SiO2(amorphous)/HfO2(largely crystalline) with a layer of 50% C–50% Ta mixed oxide by r²SCAN (remark: a learned potential made the glass; the threshold shift missed its lab check) -> energy per cation from its crystalline oxide 0.117 eV